Computed values

tetragonal CuNi(110) surface in P4/mmm, 5.3 Å film; PBEsol; density of states within about 0.2 eV of the Fermi energy 1.171 states/eV per atom; spin polarisation of the electronic states near the Fermi level -74.69 %; largest local spin magnetic moment μ$_{spin}$ 0.802 Bohr magnetons
TiBr3 in R-3, sheet, 2 layers; PBE+D3(BJ); density of states within about 0.2 eV of the Fermi energy 0.733 states/eV per atom; spin polarisation of the electronic states near the Fermi level 99.99 %; largest local spin magnetic moment μ$_{spin}$ 0.811 Bohr magnetons
LuAl3 in P63/mmc, (0001) surface, 9.2 Å film; PBEsol; density of states within about 0.2 eV of the Fermi energy 0.640 states/eV per atom
B2 TiCo(110) surface in Pm-3m, 4.2 Å film; vdW-DF; density of states within about 0.2 eV of the Fermi energy 0.903 states/eV per atom; largest local spin magnetic moment μ$_{spin}$ 0.000 Bohr magnetons